Simulation summary

1. cubic indium oxide, Ag_In center, indium site having 6 oxygen neighbours, mean distance 2.18 Å, excess of spin-up over spin-down worth 1 μB at charge +1 and 0 μB at charge 0, charge 0 relaxed to a metastable form: HSE06 (remark: a lower electronic state was found; such values missed their lab check) E_rel (q = +1, from the q = 0 geometry) 0.81 eV, Huang–Rhys factor S for relaxation in charge state +1 from the geometry of charge state 0 21, ħΩ (charge +1, +1/0 configuration coordinate) 34 meV, E_rel (q = 0, from the q = +1 geometry) 0.91 eV, Huang–Rhys factor S for relaxation in charge state 0 from the geometry of charge state +1 26, ħΩ (charge 0, +1/0 configuration coordinate) 30 meV
2. amorphous ternary oxide containing indium and zinc in a mole ratio of 1 to 5, O atom (bonded to 2 In and 2 Zn at 2.00 to 2.23 Å), quenched sample no. 5, free of defects: LAK on r2SCAN geometries (remark: such values missed their lab check; a learned potential made the glass) C_Q(¹⁷O) -2.50 MHz